With ωB97M-V (Psi4, def2-TZVPD), we obtain for the oxidative addition of the H₃Si–SiH₂Cl bond to BCl a barrier to insertion of 20.64 kJ mol⁻¹, a reaction energy E_rxn of -223.09 kJ mol⁻¹ and a S–T gap of the attacking species of 252.15 kJ mol⁻¹.